DFT results

bare (111)-oriented nickel surface, ordered monolayer of the phosphonic acid C2H7O3P (R-PO(OH)2 → RPO3H* + ½ H2, R = ethyl), molecules packed at 4.81 per nm², 1 to a cell by BEEF-vdW on rev-vdW-DF2 geometries (remark: not checked against measurements; uncertain by about 0.2 μB) => spin moment of the ferromagnetic slab after coating minus that before 0.2 μB per molecule
bare Co(0001), ordered monolayer of the thiol C6H5F9S (R-SH → RS* + ½ H2, R = 1H,1H,2H,2H-perfluorohexyl), 2.72 molecules per nm², 1 per cell by optB88-vdW on rev-vdW-DF2 geometries (remark: not checked against measurements; uncertain by about 0.2 μB) => spin moment of the ferromagnetic slab after coating minus that before -0.7 μB per molecule